Simulation summary

[HSE06 + spin-orbit coupling] orthorhombic CaO4Rh2 (space group Pnma, No. 62), p-type carriers (remark: The holes are so heavy that they may hop rather than move in bands, which the calculation assumes): Seebeck coefficient α for a doping density of 1e+18/cm³ at 300 K = 745 uV/K, Seebeck coefficient α for a doping density of 1e+19/cm³ at 300 K = 547 uV/K, Seebeck coefficient α for a doping density of 1e+20/cm³ at 300 K = 350 uV/K, Seebeck coefficient α for a doping density of 1e+21/cm³ at 300 K = 167 uV/K